First-principles data

AlGa5Se6, sheet, -0.75% biaxial strain in its plane | r2SCAN meta-GGA (remark: doubtful) | electron affinity: 3.50 eV